First-principles data

Compound & Case & Functional & Remark & Initial-state O 1s core-level binding energy shift relative to the O average in the defect-free film [eV] & Change in the atom's initial-state O 1s binding energy on introducing the defect [eV] \\
\hline
low-density a-InGaZnO$_{4}$ (ρ = 5.53 g/cm³) & O atom (bonded to 2 In and 1 Ga; 2.68 Å from the defect) at an O vacancy holding two H (charge +2; as one H on metal and a hydroxyl; the missing O was bonded to 1 In, 1 Ga and 1 Zn; nearest metals Zn at 1.9 Å, In at 2.1 Å, Ga at 2.7 Å, Zn at 3.4 Å and Zn at 3.4 Å) & r2SCAN & not checked against measurements; a learned potential made the glass; without the cell's charged background, about 0.2 eV higher per unit of positive charge; with the core hole its sign may differ & -0.09 & 0.23 \\